Calculated properties

Task: estimate the RPBE//rev-vdW-DF2 result for the reaction Ru(CO)4* → Ru(CO)3* + CO* on Ru(0001) precovered with 3.9 H per nm² (1.02 nm² cell) (remark: the search may have missed a lower arrangement of the layer; an earlier saddle may be higher; the top lies below the separated reactants or products).
Answer: E_TS relative to the gas-phase reactant -2.08 eV

Task: estimate the r2SCAN+rVV10//rev-vdW-DF2 result for the reaction HCOOH* → HCOO* + H* on Mo(110) precovered with 8.9 Cl per nm² (1.12 nm² cell) (remark: the same calculation in rev-vdW-DF2 missed its lab check on clean surfaces' barriers; the layer rearranges into a higher form than its reference, and a lower one may exist; any barrier to entering the layer is left out).
Answer: E_TS relative to the gas-phase reactant 0.05 eV

Q: What does r2SCAN+rVV10//rev-vdW-DF2 give for the reaction Ir(MeCp)(chd)* → Ir(cyclo[C(CH2)CHCHCHCH])(chd)* + H* on Ir(111) precovered with 1.2 (MeCp) per nm² (1.61 nm² cell, chd: 1,3-cyclohexadiene) (remark: the same calculation in rev-vdW-DF2 missed its lab check on clean surfaces' barriers; any barrier to entering the layer is left out)?
A: The E_TS relative to the gas-phase reactant is -0.48 eV.

Task: estimate the optB88-vdW//rev-vdW-DF2 result for the decomposition of adsorbed SiH₃OC(CF₃)(CHC(CF₃)(O)) to adsorbed hfac and SiH₃ on Rh(111) (hfac: hexafluoroacetylacetonate) (remark: the same calculation in rev-vdW-DF2 missed its lab check; it probably has a faster way to split; only an estimate, as no saddle converged; a reactant or product has no intact minimum).
Answer: E_TS relative to the gas-phase reactant -0.52 eV

Q: What does RPBE//rev-vdW-DF2 give for H₂O(a) → OH(a) + H(a) on Si-terminated t-MoSi₂(112) predosed to a coverage of 14.5 O atoms/nm² (1.24 nm² surface supercell) (remark: the layer has a lower arrangement that the search missed; the barrier may be too high, as the path starts above the reactants' lowest state; the surface itself rearranges; the layer rearranges into a higher form than its reference, and a lower one may exist; may include a further rebuilding of the surface; any barrier to entering the layer is left out)?
A: The E_TS relative to the gas-phase reactant is 0.73 eV.

Task: estimate the r2SCAN+rVV10//rev-vdW-DF2 result for the reaction Ni(acac)2* → Ni(CH3C(O)CHC(CH2)O)(acac)* + H* on Ni/Si-terminated NiSi(111) precovered with 2.6 H per nm² (1.54 nm² cell, acac: acetylacetonate) (remark: the same calculation in rev-vdW-DF2 missed its lab check on clean surfaces' barriers).
Answer: E_TS relative to the gas-phase reactant -1.50 eV and ΔE_TS relative to the clean surface (gas-phase reference for both) 0.87 eV

Task: estimate the RPBE//rev-vdW-DF2 result for surface decomposition of SiH₂I₂* to SiH₂I* + I* on the Si termination of TiSi₂(111) in the C54 phase (remark: it probably has a faster way to split).
Answer: E_TS relative to the gas-phase reactant 0.59 eV

Task: estimate the RPBE//rev-vdW-DF2 result for the elementary step *SiH₃OC(CH₃)(CHC(CH₃)(O)) → *acac + *SiH₃ over IrSi(011) (Si-terminated, cell with b < a < c) (acac: acetylacetonate) (remark: the path may rise further; it probably has a faster way to split; only an estimate, as no saddle converged; further bonds break past the saddle).
Answer: E_TS relative to the gas-phase reactant 0.88 eV

Q: What does RPBE//rev-vdW-DF2 give for the reaction AlH3(N(CH3)3)* → AlH3* + N(CH3)3* on Al-terminated θ-CuAl2(001) precovered with 2.2 acac per nm² (1.83 nm² cell, acac: acetylacetonate) (remark: the layer has a lower arrangement that the search missed; the surface itself rearranges; the layer rearranges into a higher form than its reference, and a lower one may exist; only an estimate, as no saddle converged)?
A: The E_TS relative to the gas-phase reactant is 0.92 eV.

Q: What does rev-vdW-DF2 give for the loss of one H atom from adsorbed SiH₂I₂ to the Cu(111) surface, leaving SiHI₂* and H* (remark: this method missed its lab check; the barrier may be far too high, as the path may not begin at the reactant's lowest pose; it probably has a faster way to split; only an estimate, as no saddle converged; a reactant or product has no intact minimum)?
A: The E_TS relative to the gas-phase reactant is -1.53 eV.